Calculated properties

Mg_Al defect in the topmost plane of the Al-terminated (100) surface of NiAl
functional: rev-vdW-DF2
remark: this method missed its lab check on pure metals
seg. energy (ref. like site at depth 5.7 Å, negative favors this site): -1.17 eV

Ti (titanium) (No. 194), Nb replacing Ti at the peak of the γ-surface path for a 1/3[-12-10] displacement on (10-10)
functional: PBEsol on r²SCAN geometries
remark: not checked against measurements
segregation energy at the site closest to the fault plane (negative = bound): -0.223 eV

Sn_Si in ScSi(010) (Sc-terminated, site depth 2.1 Å), axes c < a < b
functional: r²SCAN+rVV10 on rescaled rev-vdW-DF2 geometries
remark: the same calculation in rev-vdW-DF2 missed its lab check on pure metals; reference state: run without spin, though it may be magnetic
seg. energy (ref. like site at depth 5.4 Å, negative favors this site): -0.08 eV

Pt (platinum) (No. 225), W replacing Pt at the peak of the γ-surface path for a 1/6[11-2] displacement on (111)
functional: PBEsol on r²SCAN geometries
remark: not checked against measurements; the reference site may not be converged
segregation energy at the site closest to the fault plane (negative = bound): -0.042 eV
minimum segregation energy among sites near the fault, negative if attractive: -0.042 eV

RhAl (rhodium aluminide) (No. 221), Co_Rh at the (110) APB, displacement vector 1/2[1-11], after lateral displacement from the ideal structure
functional: r2SCAN
remark: not checked against measurements
segregation energy at the site closest to the fault plane (negative = bound): 0.110 eV
minimum segregation energy among sites near the fault, negative if attractive: 0.101 eV

one palladium atom incorporated on the cobalt sublattice of CoSi at 0.1 Å below the Co/Si-terminated (100) face
functional: BEEF-vdW on rescaled rev-vdW-DF2 geometries
remark: the same calculation in rev-vdW-DF2 missed its lab check on pure metals
seg. energy (ref. like site at depth 4.3 Å, negative favors this site): -1.40 eV

cubic Ag (Fm$\bar{3}$m, #225), substitutional Be solute on the Ag site at a coherent (111) twin boundary
functional: RPBE on rescaled r²SCAN geometries (VASP)
remark: not checked against measurements
segregation energy at the site closest to the fault plane (negative = bound): -0.010 eV

Zr in place of one N atom 0.8 Å below the N-terminated ε-TaN(10-11) surface, Zr relaxes off the site
functional: BEEF-vdW on rescaled rev-vdW-DF2 geometries
remark: the same calculation in rev-vdW-DF2 missed its lab check on pure metals; reference state: metastable, as a structure with a displaced host atom lies over 1 eV lower
seg. energy (ref. like site at depth 4.8 Å, negative favors this site): -8.62 eV